Simulation summary

When a substitutional Re impurity at the Cr site in C15 NbCr2 (Fd-3m) (1 in every 16 substituted) is calculated with N12, the electronic DOS in a window of about ±0.4 eV centered on the Fermi energy is 1.182 states/eV per atom.